{"formula": "ScCdNi4", "sg": "F-43m", "xc": "mBEEF", "atomic volume [Å3/atom]": 13.1}
{"formula": "Pb7Si3C4", "sg": "R3m", "xc": "DFT (LDA)", "remark": "doubtful: it includes the strain energy of another functional's geometry", "enthalpy of formation [eV/atom]": 0.84}
{"formula": "Ca2HfZrSb4", "sg": "P2/m", "xc": "PET-OMat-S (machine-learned potential)", "bulk modulus B [GPa]": 56}
{"formula": "Pt7Ni2", "sg": "P-31m", "xc": "MEAM (force field)", "atomic volume [Å3/atom]": 14.2}
{"formula": "Y6C3Se2S", "sg": "C2/m", "case": "+1.5% biaxial strain in the (001) plane, other dimensions held", "xc": "PET-MAD-S 1.6 (machine-learned potential)", "remark": "without LO-TO splitting", "top zone-centre optical mode [cm-1]": 448}
{"formula": "In3GaSe2S2", "sg": "R3m", "case": "+3% [11-20] uniaxial strain, lateral dimensions fixed", "xc": "HSE06+D3(BJ)", "lowest optical phonon frequency at Γ (imaginary shown as negative) [cm-1]": 21.95}
{"formula": "defect chalcopyrite CdIn2Te4", "sg": "I-4", "case": "at 4 gigapascals", "experiment": "CdIn2Te4 (I-4) at ambient pressure: smallest direct gap 1.25 eV (293 K, unpolarized, optical absorption)", "xc": "DFT-HSE06", "theoretical lowest direct bandgap [eV]": 1.662}
{"formula": "Al3AsSb2", "sg": "P3m1", "case": "-2.4% biaxial strain in (0001), no Poisson relaxation", "xc": "MS0", "theoretical lowest direct bandgap [eV]": 1.195}
{"formula": "Fe2As2O7", "sg": "C2/m", "case": "lattice fixed to that of Fe2P2O7", "xc": "PBEsol+DMFT", "highest long-lived on-site d-electron moment in the paramagnetic (PM) phase [μB]": 3.829, "maximum equal-time d-shell moment [μB]": 3.854}
{"formula": "ordered CdBr0.25Cl1.75", "sg": "Pm", "xc": "r²SCAN+D4", "remark": "doubtful", "hole eff. mass (directional harmonic avg.) [mₑ]": 1.310}
{"formula": "Zn2PBr", "sg": "I-42d", "xc": "DFT-r2SCAN", "enthalpy of formation [eV/atom]": -0.61}
{"formula": "BaSr2Mg2As4", "sg": "C2/m", "xc": "DFT (LDA)", "remark": "doubtful: it includes the strain energy of another functional's geometry", "enthalpy of formation [eV/atom]": -0.99}
{"formula": "CaAu2O4", "sg": "I4_1/a", "xc": "DFT-PBEsol", "lowest optical phonon frequency at Γ (imaginary shown as negative) [cm-1]": 104.7, "directionally averaged lattice thermal conductivity κL at 300 K [W/(m·K)]": 10.24, "in-plane (⊥ c) lattice thermal conductivity at 300 K [W/(m·K)]": 9.808, "c-axis κ_lat at 300 K [W/(m·K)]": 11.09, "isotropic average of the lattice thermal conductivity tensor at 300 K in the absence of isotopic disorder [W/(m·K)]": 10.27}
{"formula": "In2Ga2AlP5", "sg": "I-4m2", "xc": "DFT-PBEsol", "transverse acoustic velocity vT in polycrystalline form [km/s]": 3.165, "Debye characteristic temperature from elastic data [K]": 373.4}
{"formula": "Na2Hf2O5", "sg": "C2/m", "xc": "r²SCAN+D3(BJ)-ATM", "remark": "doubtful", "hole eff. mass (directional harmonic avg.) [mₑ]": 3.507}
{"formula": "HfRe", "sg": "Pm-3m", "xc": "vdW-DF3-opt2", "second-order elastic constant C44 [GPa]": 79.74, "ν (Hill average)": 0.328, "aggregate compressional wave velocity VP [km/s]": 4.338, "transverse acoustic velocity vT in polycrystalline form [km/s]": 2.196, "Debye characteristic temperature from elastic data [K]": 283.4}